(11-20) rhombohedral Au1 N1 Sr2 surface (space group R3m), 5.7 Å film
functional: DFT-PBEsol
ionization energy: 2.7 eV

(110) orthorhombic Ba1 Pd1 S2 surface (space group Cmcm), 11.3 Å film
functional: DFT (LDA)
ionization energy: 3.6 eV

Hf1 Se4 Te1, 2D slab
functional: DFT-PBEsol
ionization energy: 5.6 eV

(10-10) rhombohedral Mg1 Pb3 S2 Se2 surface (space group R-3m), 3.6 Å film
functional: DFT (LDA)
ionization energy: 4.7 eV

(010) monoclinic Ag1 In1 Mg2 S4 surface (space group Cm), 8.1 Å film
functional: HSEsol
ionization energy: 6.4 eV

(010) orthorhombic Cl3 K2 Rb1 surface (space group Immm), 9.5 Å film
functional: TPSS
ionization energy: 6.2 eV

(010) monoclinic Cd1 Mg1 Se4 Zn2 surface (space group Cm), 10.3 Å film
functional: DFT-HSE06
ionization energy: 6.4 eV

(11-20) rhombohedral Al1 O6 Sc1 Y2 surface (space group R-3), 8.2 Å film
functional: DFT-PBEsol
ionization energy: 6.1 eV

monoclinic Mo3 S4 Se6 W2 (space group Cm), 2D slab, 2 layers
functional: vdW-DF2
remark: doubtful
ionization energy: 5.5 eV

(010) orthorhombic Hg1 S3 Zn2 surface (space group Fdd2), 5.9 Å film
functional: DFT-HSE06
ionization energy: 6.4 eV

orthorhombic titanium trisulfide (space group Cmcm), 2D slab, 2 layers
functional: HSE06+D3
ionization energy: 5.7 eV

(110) orthorhombic Hg2 Se1 Te1 surface (space group Pmn2_1), 12.0 Å film
functional: PBEsol+D3(BJ)
ionization energy: 5.4 eV